Calculated properties

crystal & theory & remark & bond dissociation enthalpy, ΔH_298 [kJ mol⁻¹] \\
\hline
gas-phase reaction Mg(OAc)2 → Mg(OAc) + OAc & CCSD(T)//PBE0-D3(BJ) & not checked against measurements; the program warned about an electronic state & 548.3 \\
the gas-phase reaction NiCl2(NMe3) → NiCl2 + NMe3 & CCSD(T)//PBE0-D3(BJ) & the program warned about an electronic state & 148.5 \\